Ga3Zn2Nd2 (Cmcm) by r2SCAN -> coherence length without defects in r2SCAN 3693 nm, London penetration depth without defects in r2SCAN 80 nm, product of λ and the phonons' mean square energy 78.1 meV², logarithmic mean energy of the phonons that couple in r2SCAN 12.9 meV
C40 TiSi2 by r2SCAN -> coherence length without defects in r2SCAN 4937 nm, London penetration depth without defects in r2SCAN 45 nm, product of λ and the phonons' mean square energy in r2SCAN 394 meV², logarithmic mean energy of the phonons that couple 31.4 meV